Sr2In2Ge3 (strontium indium germanide) (No. 12) was studied in r2SCAN, where its per-atom electron population of the occupied Ge(4p) states equals 3.3 and its barycentre of the filled part of the Ge 4p band referenced to the Fermi energy equals -1.92 eV.